## Zn4N2HF (space group F222)
PET-MAD-S 1.6 (machine-learned potential) results
volume: 11 Å³ per atom

## Mg2ZnO3 (space group P4_2/mmc), In incorporated on the Zn sublattice, 1 out of 4
mTASK results
remark: doubtful
net spin moment of the cell: 1 μB

## yttrium(III) telluride (space group Fddd), (001) face, 12.9 Å thin film
PBEsol results
ionization potential: 4.9 eV

## MgZr3Pt2PdIn2 (space group Amm2), (010) face, 6.5 Å thin film
PBEsol results
work function: 4.1 eV

## Fr3FeF6 (space group Fm-3m), (110) face, 6.8 Å thin film
sX-LDA results
calculated band gap: 6.6 eV

## Y2Hf3Zn2 (space group R3m), Ga substituting for Zn (next to 4 Hf, 4 Y and 3 Zn), 1 in 8
PBEsol results
substitution energy: -0.5 eV

## GaAlS3 (space group R32), Sb incorporated on the S sublattice (site 1 of 2), 1 out of 24
revTPSS results
remark: doubtful
calculated widest gap near the Fermi level: 0.345 eV

## In4Ga2AlP7 (space group Cm), neutral antisite Al on the P sublattice (site 3 of 7), vs. pure elements, 42 atoms/cell
MACE-MPA-0 (machine-learned potential) results
formation energy: 1.6 eV

## Sn2O3 (space group R-3), sheet, 2 layers
HSE06 results
electron affinity: 2.2 eV

## rhombohedral bismuth ferrite, Au incorporated on the Fe sublattice, 1 out of 8
LDA results
net spin moment of the cell: 2.999 μB
largest spin moment on one atom: 3.511 μB

## Ba3SiO5 (space group I4/mcm), Na substituting for Ba (10-fold site), 1 in 12
PBEsol results
net spin moment of the cell: 1 μB
largest spin moment on one atom: 0.230 μB

## La2Pt3NiIn2 (space group P3m1), neutral antisite In on the Ni sublattice, 32-atom host supercell
r²SCAN+rVV10 results
density of states within about 0.4 eV of the Fermi level: 0.513 states/eV per atom

## mullite-type Bi2Al4O9, As incorporated on the O sublattice (site 3 of 4), 1 out of 18
LDA results
net spin moment of the cell: 1 μB
largest spin moment on one atom: 0.277 μB

## La3AuAl3Si2 (space group P-62m)
PBEsol results
density of states within about 0.2 eV of the Fermi level: 0.474 states/eV per atom
shear modulus (Hill average): 34.76 GPa
Young's modulus (Hill average): 91.13 GPa
elastic constant C11: 99.71 GPa
elastic constant C12: 70.89 GPa
elastic constant C13: 58.10 GPa

## MoSeTe (space group Pnnm)
OFR2 results
hole mass (harmonic mean over directions): 1.321 m_e

## GaO (space group P41212), (001) surface, 11.2 Å film
PBEsol results
surface energy: 1.6 J/m²